{"compound": "SiH3CH3 adsorbed on Si-terminated NbSi2(10-12) precovered with 16.3 F per nm²", "system": "1.53 nm² cell", "method": "rev-vdW-DF2", "remark": "the surface itself rearranges; it may split as it lands; the layer has a lower arrangement that the search missed; may include a further rebuilding of the surface", "carbon–hydrogen bond length in the adsorbate [Å]": 1.10, "carbon–silicon bond length in the adsorbate [Å]": 1.87, "maximum Si–H bond distance in the adsorbate [Å]": 1.50}